First-principles data

crystal & symmetry & functional & reflectance (450 nm) [%] & reflectance (550 nm) [%] & reflectance (633 nm) [%] & reflectance (650 nm) [%] \\
\hline
ScTa2NbC4 & P2/m & r2SCAN meta-GGA & 39 & 32 & 31 & 32 \\
CaLaIr & Pnma & r2SCAN meta-GGA & 45 & 46 & 37 & 37 \\
CTaV$_3$ & Pnma, no. 62 & r2SCAN meta-GGA & 51 & 53 & 56 & 57 \\
Al$_4$C$_6$Zr$_3$ & R$\bar{3}$m, no. 166 & r2SCAN meta-GGA & 31 & 26 & 29 & 31 \\
AuBa$_2$Rh & Amm2, no. 38 & r2SCAN meta-GGA & 49 & 49 & 49 & 49 \\
HfTi2Ga & P4/mmm, tetragonal & r2SCAN meta-GGA & 55 & 58 & 59 & 60 \\
CuGe$_2$MgSr & I$\bar{4}$m2, no. 119 & r2SCAN meta-GGA & 47 & 45 & 42 & 42 \\
ordered Mg$_{2.5}$Zn$_{0.5}$Au & Pbam, no. 55 & r2SCAN meta-GGA & 79 & 80 & 82 & 82 \\